DFT results

Q: What does PBEsol+D3(BJ) give for a neutral missing barium atom (v_Ba) in BaZnO₂ (barium zincate) (Cmcm) (32-atom cell, from the pure elements) (remark: doubtful: it includes the strain energy of another functional's geometry)?
A: The formation energy is 8.54 eV.

Q: What does HSE06 hybrid DFT give for a sodium substitutional on strontium (Na_Sr) (next to 12 Al and 4 Sr) in Sr₃CaAl₈ (P3m1) (1 in 9) (remark: doubtful: it includes the strain energy of another functional's geometry)?
A: The substitution energy is 0.83 eV.

Task: estimate the r2SCAN meta-GGA result for the Zr₃TaSi₂ (110) surface (Fmm2) (11.3 Å film).
Answer: work function Φ 3.42 eV

Q: What does r2SCAN meta-GGA give for AgRh₃NiPt₄ (Fmm2)?
A: The volume per atom is 14.6 A^3/atom.

Task: estimate the MGGAC result for the PtPdTeSe₃ (010) surface (Pc) (12.0 Å film).
Answer: density of states N(E) averaged over approximately EF ± 0.2 eV 0.250 states/eV per atom

Q: What does DFT-LDA give for AlInCu (Ima2)?
A: The density of states N(E) averaged over approximately EF ± 0.4 eV is 0.353 states/eV per atom.

Q: What does DFT (PBEsol) give for Fe₂PtAl₃ (P4/mmm)?
A: The C13 is 150.8 GPa, the C33 is 316.2 GPa, the C44 is 127.2 GPa, the maximum atom-resolved spin moment is 0.283 Bohr magnetons and the Voigt-Reuss-Hill Poisson ratio ν_VRH is 0.308.

Task: estimate the HSE06 hybrid DFT result for MgPbP₂ (I4̄2d).
Answer: C44 36.90 GPa, Voigt-Reuss-Hill Poisson ratio ν_VRH 0.297, longitudinal sound velocity vl (polycrystalline) 4.434 km/s, S-wave velocity of the polycrystalline material 2.384 km/s and Debye temperature from elastic wave velocities 266.8 K

Task: estimate the HISS result for the Zr₃Ga₅ (110) surface (Cmcm) (11.0 Å film).
Answer: density of states N(E) averaged over approximately EF ± 0.2 eV 0.439 states/eV per atom

Q: What does HSE06 hybrid DFT give for Sr₄Zn₃SF₁₃ (P1) (far pair) (remark: doubtful: the reference from which the result counts may be unsound)?
A: The E_int of the pair (< 0 for attraction) is -1.069 eV.

Q: What does DFT (PBEsol) give for a gallium substitutional on boron (Ga_B) in BaSrPt₈B₂ (P6/mmm) (1 in 6)?
A: The substitution energy is 0.66 eV.

Q: What does EAM (force field) give for Fe₂Pt₂Cu₃Ni₃ (Pm)?
A: The S-wave velocity of the polycrystalline material is 2.018 km/s and the Debye temperature from elastic wave velocities is 295.4 K.

Q: What does DFT (PBEsol) give for the Zr₃FeCu (100) surface (C2/m) (11.8 Å film)?
A: The surface energy σ is 1.87 J/m².

Task: estimate the HSE06 hybrid DFT result for a sheet of InGa3Se4 (remark: doubtful).
Answer: electron affinity 3.79 eV

Task: estimate the r2SCAN meta-GGA result for Mn₃Ge (R3̄m).
Answer: net spin moment 2.34 μB/atom
In experiments on Mn3Ge (D0_22, I4/mmm), the saturation moment per atom is 0.23 μB (298 K, composition Mn3.4Ge).

Task: estimate the r2SCAN meta-GGA result for a germanium substitutional on gallium (Ge_Ga) (site 1 of 2) in GaAlB₂N₄ (P3m1) (25% Ge).
Answer: lattice parameter a 2.849 Å, unit-cell parameter c 19.11 Å, mean distance between the dopant and its 4 nearest neighbours 1.968 Å and atomic volume change ΔΩ/Ω0 0.189 %